Within HSE, Rb2SnO2F2 in I4/mmm is found to have a theoretical Eg of 2.75 eV.

Within r²SCAN, rhombohedral Y5Mg in R32 is found to have a ρ of 4.05 g/cc, a formation energy with respect to competing phases of 64 meV atom⁻¹, a crystal binding energy relative to isolated atoms of 3.69 eV per atom and a density of states at the Fermi energy of 1.07 per eV per atom.

Within r²SCAN, Ga4AsP3 in I-42m is found to have a ρ of 4.45 g/cc, a formation energy with respect to competing phases of 4 meV atom⁻¹ and a crystal binding energy relative to isolated atoms of 3.55 eV per atom.

Nb(BO3)(TeO3) in P3 was studied in HSE, where its theoretical direct band gap equals 4.43 eV, its ρ equals 4.51 g/cc and its formation energy with respect to competing phases equals 35 meV atom⁻¹.